First-principles data

Zn6MnZr2 (P-3m1, No. 164) / r²SCAN / Vzz at the Zr nucleus: 5.80 ×10²¹ V/m² / quadrupole asymmetry parameter for zirconium: 0.02 / magnitude of the Zr quadrupole coupling constant: 24.7 MHz / highest zero-field quadrupole resonance frequency of the Zr nuclei: 7.40 MHz / Vzz at the Mn nucleus: 1.54 ×10²¹ V/m² / quadrupole asymmetry parameter for manganese: 0.08
WTl3Br6 (P21/c, No. 14) / r2SCAN+U+rVV10 / Vzz at the W nucleus: -1.31 ×10²¹ V/m² / quadrupole asymmetry parameter for tungsten: 0.60
NaCs2AsF6 (Fm-3m, No. 225) / r²SCAN / Vzz at the Cs nucleus: 0.00 ×10²¹ V/m² / Vzz at the Na nucleus: 0.00 ×10²¹ V/m² / Vzz at the As nucleus: 0.00 ×10²¹ V/m² / Vzz at the F nucleus: 8.27 ×10²¹ V/m² / quadrupole asymmetry parameter for fluorine: 0.00
AlY2Si3 (Fmmm, No. 69) / r²SCAN / Vzz at the Al nucleus: -0.22 ×10²¹ V/m² / quadrupole asymmetry parameter for aluminum: 0.86 / magnitude of the Al quadrupole coupling constant: 0.765 MHz / highest zero-field quadrupole resonance frequency of the Al nuclei: 0.207 MHz
Bi2HgCaBa (Cmc21, No. 36) / r2SCAN+rVV10 / Vzz at the Ba nucleus: 2.05 ×10²¹ V/m² / quadrupole asymmetry parameter for barium: 0.49 / magnitude of the Ba quadrupole coupling constant: 11.7 MHz / highest zero-field quadrupole resonance frequency of the Ba nuclei: 6.07 MHz / Vzz at the Ca nucleus: 0.98 ×10²¹ V/m² / quadrupole asymmetry parameter for calcium: 0.28
YPd3Al2 (P6/mmm) / r²SCAN / Vzz at the Al nucleus: -2.53 ×10²¹ V/m² / quadrupole asymmetry parameter for aluminum: 0.00 / magnitude of the Al quadrupole coupling constant: 8.96 MHz / highest zero-field quadrupole resonance frequency of the Al nuclei: 2.69 MHz
Tl2HfBr2Cl4 (C2/m) / r2SCAN+rVV10 / Vzz at the Br nucleus: 9.11 ×10²¹ V/m² / quadrupole asymmetry parameter for bromine: 0.02 / magnitude of the Br quadrupole coupling constant: 68.0 MHz / highest zero-field quadrupole resonance frequency of the Br nuclei: 34.0 MHz / Vzz at the Cl nucleus: 3.78 ×10²¹ V/m² / quadrupole asymmetry parameter for chlorine: 0.20
CaAgZnSn2 (I-4m2) / r²SCAN / Vzz at the Zn nucleus: -2.19 ×10²¹ V/m² / quadrupole asymmetry parameter for zinc: 0.00 / magnitude of the Zn quadrupole coupling constant: 6.47 MHz / highest zero-field quadrupole resonance frequency of the Zn nuclei: 1.94 MHz / Vzz at the Sn nucleus: 7.28 ×10²¹ V/m² / quadrupole asymmetry parameter for tin: 0.23
orthorhombic BaI2 (Pnma) / r2SCAN+rVV10 / Vzz at the Ba nucleus: -4.32 ×10²¹ V/m² / quadrupole asymmetry parameter for barium: 0.79 / magnitude of the Ba quadrupole coupling constant: 24.7 MHz / highest zero-field quadrupole resonance frequency of the Ba nuclei: 13.6 MHz
BiY6Sb3Se2 (C2/m, No. 12) / r2SCAN+rVV10 / Vzz at the Bi nucleus: 5.96 ×10²¹ V/m² / quadrupole asymmetry parameter for bismuth: 0.05 / magnitude of the Bi quadrupole coupling constant: 60.8 MHz / highest zero-field quadrupole resonance frequency of the Bi nuclei: 10.1 MHz / Vzz at the Se nucleus: 2.20 ×10²¹ V/m² / quadrupole asymmetry parameter for selenium: 0.84
ZnMn2 (I4/mmm, No. 139) / r²SCAN / Vzz at the Mn nucleus: -0.79 ×10²¹ V/m² / quadrupole asymmetry parameter for manganese: 0.00 / magnitude of the Mn quadrupole coupling constant: 6.32 MHz / highest zero-field quadrupole resonance frequency of the Mn nuclei: 1.90 MHz / Vzz at the Zn nucleus: -0.29 ×10²¹ V/m² / quadrupole asymmetry parameter for zinc: 0.00
Ta2MnCo3 (R-3m) / r²SCAN / Vzz at the Ta nucleus: -0.41 ×10²¹ V/m² / quadrupole asymmetry parameter for tantalum: 0.00 / magnitude of the Ta quadrupole coupling constant: 31.4 MHz / highest zero-field quadrupole resonance frequency of the Ta nuclei: 6.74 MHz / Vzz at the Mn nucleus: -1.74 ×10²¹ V/m² / quadrupole asymmetry parameter for manganese: 0.00
Sn2BaO3 (C2/m, No. 12) / r2SCAN+rVV10 / Vzz at the Ba nucleus: 7.48 ×10²¹ V/m² / quadrupole asymmetry parameter for barium: 0.22 / magnitude of the Ba quadrupole coupling constant: 42.7 MHz / highest zero-field quadrupole resonance frequency of the Ba nuclei: 21.5 MHz
InNb4C2Se (P-6m2, No. 187) / r²SCAN / Vzz at the Se nucleus: 9.42 ×10²¹ V/m² / quadrupole asymmetry parameter for selenium: 0.00
InSrAsO (P63mc, No. 186) / r²SCAN / Vzz at the O nucleus: 6.23 ×10²¹ V/m² / quadrupole asymmetry parameter for oxygen: 0.00 / magnitude of the O quadrupole coupling constant: 3.86 MHz / highest zero-field quadrupole resonance frequency of the O nuclei: 1.16 MHz
PuNaCs2Cl6 (I4/m, No. 87) / r2SCAN+U / Vzz at the Cs nucleus: -1.10 ×10²¹ V/m² / quadrupole asymmetry parameter for cesium: 0.00 / magnitude of the Cs quadrupole coupling constant: 0.091 MHz / highest zero-field quadrupole resonance frequency of the Cs nuclei: 0.020 MHz / Vzz at the Na nucleus: -0.005 ×10²¹ V/m² / quadrupole asymmetry parameter for sodium: 0.00
CoNi15 (P4/mmm) / r²SCAN / Vzz at the Co nucleus: -1.52 ×10²¹ V/m² / quadrupole asymmetry parameter for cobalt: 0.00 / magnitude of the Co quadrupole coupling constant: 15.5 MHz / highest zero-field quadrupole resonance frequency of the Co nuclei: 3.32 MHz
Pt3FeTi (C2/c, No. 15) / r²SCAN / Vzz at the Ti nucleus: -1.53 ×10²¹ V/m² / quadrupole asymmetry parameter for titanium: 0.03 / magnitude of the Ti quadrupole coupling constant: 9.14 MHz / highest zero-field quadrupole resonance frequency of the Ti nuclei: 1.96 MHz / Vzz at the Fe nucleus: -3.95 ×10²¹ V/m² / quadrupole asymmetry parameter for iron: 0.44
Cs2GeW3O12 (C2, No. 5) / r²SCAN / Vzz at the Cs nucleus: -2.34 ×10²¹ V/m² / quadrupole asymmetry parameter for cesium: 0.39 / magnitude of the Cs quadrupole coupling constant: 0.194 MHz / highest zero-field quadrupole resonance frequency of the Cs nuclei: 0.041 MHz / Vzz at the Ge nucleus: -1.41 ×10²¹ V/m² / quadrupole asymmetry parameter for germanium: 0.12
KPu2F6 (I4/mmm) / r2SCAN+U / Vzz at the K nucleus: -1.73 ×10²¹ V/m² / quadrupole asymmetry parameter for potassium: 0.12 / magnitude of the K quadrupole coupling constant: 2.52 MHz / highest zero-field quadrupole resonance frequency of the K nuclei: 1.27 MHz
Zr5Bi (Cmmm) / r²SCAN / Vzz at the Bi nucleus: 6.17 ×10²¹ V/m² / quadrupole asymmetry parameter for bismuth: 0.04 / magnitude of the Bi quadrupole coupling constant: 63.0 MHz / highest zero-field quadrupole resonance frequency of the Bi nuclei: 10.5 MHz
EuMoO4Cl (P-1) / r²SCAN / Vzz at the Mo nucleus: 6.30 ×10²¹ V/m² / quadrupole asymmetry parameter for molybdenum: 0.10 / magnitude of the Mo quadrupole coupling constant: 3.35 MHz / highest zero-field quadrupole resonance frequency of the Mo nuclei: 1.00 MHz / Vzz at the Cl nucleus: -5.40 ×10²¹ V/m² / quadrupole asymmetry parameter for chlorine: 0.17
Mn3Ta2Zr (P4/mmm, No. 123) / r²SCAN / Vzz at the Zr nucleus: -3.58 ×10²¹ V/m² / quadrupole asymmetry parameter for zirconium: 0.00 / magnitude of the Zr quadrupole coupling constant: 15.2 MHz / highest zero-field quadrupole resonance frequency of the Zr nuclei: 4.56 MHz / Vzz at the Ta nucleus: 1.86 ×10²¹ V/m² / quadrupole asymmetry parameter for tantalum: 0.00
SrMg2InSn (I4mm) / r²SCAN / Vzz at the Sr nucleus: 1.82 ×10²¹ V/m² / quadrupole asymmetry parameter for strontium: 0.00 / magnitude of the Sr quadrupole coupling constant: 13.5 MHz / highest zero-field quadrupole resonance frequency of the Sr nuclei: 2.24 MHz / Vzz at the Mg nucleus: -0.66 ×10²¹ V/m² / quadrupole asymmetry parameter for magnesium: 0.18
Al2CuLaSi (I4mm, No. 107) / r²SCAN / Vzz at the Si nucleus: -0.18 ×10²¹ V/m² / quadrupole asymmetry parameter for silicon: 0.00
SnGa6Zn2 (P4/mmm, No. 123) / r²SCAN / Vzz at the Zn nucleus: -3.04 ×10²¹ V/m² / quadrupole asymmetry parameter for zinc: 0.00 / magnitude of the Zn quadrupole coupling constant: 8.96 MHz / highest zero-field quadrupole resonance frequency of the Zn nuclei: 2.69 MHz / Vzz at the Sn nucleus: 5.57 ×10²¹ V/m² / quadrupole asymmetry parameter for tin: 0.00
NpHO (R-3m) / r²SCAN / Vzz at the O nucleus: 0.60 ×10²¹ V/m² / quadrupole asymmetry parameter for oxygen: 0.77 / magnitude of the O quadrupole coupling constant: 0.370 MHz / highest zero-field quadrupole resonance frequency of the O nuclei: 0.102 MHz / Vzz at the H nucleus: 0.131 ×10²¹ V/m² / quadrupole asymmetry parameter for hydrogen: 0.69
LuSeBr (Pmmn) / r2SCAN+rVV10 / Vzz at the Lu nucleus: 3.39 ×10²¹ V/m² / quadrupole asymmetry parameter for lutetium: 0.76 / magnitude of the Lu quadrupole coupling constant: 286 MHz / highest zero-field quadrupole resonance frequency of the Lu nuclei: 57.6 MHz / Vzz at the Se nucleus: 2.85 ×10²¹ V/m² / quadrupole asymmetry parameter for selenium: 0.16
Ga2Au4CuSr (R-3m, No. 166) / r²SCAN / Vzz at the Sr nucleus: -0.58 ×10²¹ V/m² / quadrupole asymmetry parameter for strontium: 0.00 / magnitude of the Sr quadrupole coupling constant: 4.28 MHz / highest zero-field quadrupole resonance frequency of the Sr nuclei: 0.713 MHz / Vzz at the Cu nucleus: 0.92 ×10²¹ V/m² / quadrupole asymmetry parameter for copper: 0.00
SnAu6Pd (P-6m2, No. 187) / r²SCAN / Vzz at the Sn nucleus: 1.67 ×10²¹ V/m² / quadrupole asymmetry parameter for tin: 0.00
PbPt(SO4)2 (C2/m) / r²SCAN / Vzz at the Pb nucleus: -12.3 ×10²¹ V/m² / quadrupole asymmetry parameter for lead: 0.75 / Vzz at the S nucleus: -3.12 ×10²¹ V/m² / quadrupole asymmetry parameter for sulfur: 0.49 / magnitude of the S quadrupole coupling constant: 5.23 MHz / highest zero-field quadrupole resonance frequency of the S nuclei: 2.72 MHz
BaGeS3 (P21/c, No. 14) / r2SCAN+rVV10 / Vzz at the Ba nucleus: -5.30 ×10²¹ V/m² / quadrupole asymmetry parameter for barium: 0.33 / magnitude of the Ba quadrupole coupling constant: 30.3 MHz / highest zero-field quadrupole resonance frequency of the Ba nuclei: 15.4 MHz / Vzz at the Ge nucleus: 8.12 ×10²¹ V/m² / quadrupole asymmetry parameter for germanium: 0.77